DFT results

Compound  Space group  Case  Method  Remark  Result
FeB-type HfSi  Pnma  at 2.5 GPa  DFT-LDA  -  electronic density of states near the Fermi level (within about 0.2 eV) 0.229 states/eV per atom
Rh2TiGe2  I4/mmm  -  r²SCAN+rVV10  doubtful: it includes the strain energy of another functional's geometry  heat of formation -0.5 eV per atom
Ca2AlBiO6  I4/m  -  r2SCAN meta-GGA  -  calculated band gap Eg 1.9 eV
La6P2SeS3  C2  -  PET-OMAD-S (machine-learned potential)  -  B0 74 GPa
KYIn2I5Cl  P1  -  HSE06 hybrid DFT  -  calculated band gap Eg 3.5 eV
Mn4TiSc  F-43m  -  AM05  doubtful  magnetic moment per atom 0.6 μ_B/atom
Mg2HgCd3S3Te3  P31m  -  DFT (PBEsol)  -  atomic volume 29 A^3/atom
CsLaCdTe3  Cmcm  -  DD-r²SCANH  -  calculated band gap Eg 3.0 eV
ordered AlP0.4As0.6  I-4m2  under biaxial strain of -1% in the (110) plane  MGGAC  -  calculated band gap Eg 2.2 eV
Ti3VC2Si2  P3m1  on the lattice of Ti3VC2Ge2  r2SCAN meta-GGA  -  electron-phonon resistivity at 300 K 46 uOhm cm
WMoSc2Mg2O8  C2/m  uniaxial strain ε = +1.5% along [010]  vdW-DF2  not the ground state; doubtful: the run may have ended in a false, metastable or unconverged electronic or spin state  magnetic moment per atom 0.0 μ_B/atom
Ta2WCB2  Amm2  -  DFT (PBEsol)  -  electronic density of states near the Fermi level (within about 0.2 eV) 0.541 states/eV per atom; polarization-averaged intraband plasma energy 4.127 eV; orientation-averaged ρλ product 11.80 10⁻¹⁶ Ω m²